Calculated properties

DFT-PBEsol predicts that a film with its surfaces parallel to the (100) planes of intermetallic CaPdBi (thickness ≈ 11 Å, indices referred to the ordered cell, Zn substituted for the outermost Bi) has an E$_{vac}$ − E$_F$ of 3.6 eV.
DFT (r2SCAN) gives an intermetallic YCoSn(100) slab in Pnma (10.8 Å thick film) an E$_{vac}$ − E$_F$ of 4.3 eV.
DFT-PBEsol predicts that the (010) surface of Mn2Fe2Co in Fmmm (7.9 Å film) has an E$_{vac}$ − E$_F$ of 5.0 eV.
DFT-PBEsol predicts that an intermetallic Ti$_3$Ir(010) slab in Immm (8.8 Å thick film) has an E$_{vac}$ − E$_F$ of 4.4 eV.
hybrid DFT (HSE06) gives a Bi-on-Hf substitution (BiHf) in a sheet of hafnium zirconium sulfide (HfZr$_2$S$_6$) (1/4 substitution) an E$_{vac}$ − E$_F$ of 7.1 eV.
DFT-PBEsol predicts that the (100) surface of nickel tin antimonide (NiSnSb) in Pmn2$_1$ (10.3 Å thick film) has an E$_{vac}$ − E$_F$ of 4.4 eV.
optPBE-vdW predicts that a C$_4$Hf$_5$N(010) slab in Immm (6.9 Å thick film) (remark: doubtful) has an E$_{vac}$ − E$_F$ of 3.5 eV.
DFT (LDA) predicts that a film with its surfaces parallel to the (010) planes of intermetallic Ta$_5$Ru (t$_{film}$ ≈ 14 Å, surface ∥ parent {110}_cubic) has an E$_{vac}$ − E$_F$ of 4.9 eV.
DFT (r2SCAN) predicts that a two-dimensional (2D) nanosheet of niobium iron selenide (NbFeSe$_2$) in P2$_1$/c (2-layer slab) has an E$_{vac}$ − E$_F$ of 4.7 eV.
HISS gives an intermetallic FePd$_2$Cu(100) slab in I4/mmm (9.7 Å thick film) an E$_{vac}$ − E$_F$ of 4.6 eV.
DFT (LDA) gives the (11-20) surface of vanadium molybdenum carbide (VMo$_2$C$_2$) in R-3m (7.4 Å thick film) an E$_{vac}$ − E$_F$ of 4.5 eV.
DFT (LDA) gives a film with its surfaces parallel to the (100) planes of scandium selenide (Sc$_2$Se) (roughly 7 Å in thickness, outermost Sc sites occupied by In) an E$_{vac}$ − E$_F$ of 4.6 eV.
r2SCAN+rVV10 gives the (100) surface of YScAg4 in Cmmm (7.6 Å film) an E$_{vac}$ − E$_F$ of 3.9 eV.
DFT (r2SCAN) predicts that the (101) surface of Ba2LaRh in P4/nmm (4.0 Å film) has an E$_{vac}$ − E$_F$ of 2.3 eV.
hybrid DFT (HSE06) gives an intermetallic IrPt$_8$(001) slab in I4/mmm (7.8 Å thick film) an E$_{vac}$ − E$_F$ of 5.8 eV.
DFT-PBEsol predicts that an intermetallic Pd$_6$CuZn$_2$(100) slab in Fmmm (8.0 Å thick film) has an E$_{vac}$ − E$_F$ of 5.0 eV.
optB88-vdW gives an intermetallic WPtAu(100) slab in P4/nmm (9.7 Å thick film) an E$_{vac}$ − E$_F$ of 5.1 eV.
OFR2 gives an intermetallic Sc$_4$WRu$_5$(101) slab in P4/mmm (12.3 Å thick film) an E$_{vac}$ − E$_F$ of 3.5 eV.
MS1 gives an intermetallic W$_2$RuNi(100) slab in I4/mmm (5.7 Å thick film) an E$_{vac}$ − E$_F$ of 4.5 eV.
DFT-PBEsol gives the (100) surface of V5Cr4 in I4/mmm (8.7 Å film) an E$_{vac}$ − E$_F$ of 4.2 eV.
DFT-PBEsol predicts that an intermetallic Mg$_3$TiRh$_4$(10-10) slab in R-3m (5.0 Å thick film) has an E$_{vac}$ − E$_F$ of 3.9 eV.
DFT-PBEsol predicts that the (010) surface of lanthanum tin germanide (La$_5$Sn$_2$Ge) in Pbam (6.3 Å thick film) has an E$_{vac}$ − E$_F$ of 2.6 eV.
MGGAC predicts that the (100) surface of hafnium titanium silicide (HfTi$_2$Si$_2$) in P4/mbm (6.9 Å thick film) has an E$_{vac}$ − E$_F$ of 4.1 eV.
hybrid DFT (HSE06) predicts that the (100) surface of copper aluminum silicide (Cu$_5$Al$_2$Si) in I4/mmm (3.8 Å thick film) has an E$_{vac}$ − E$_F$ of 4.4 eV.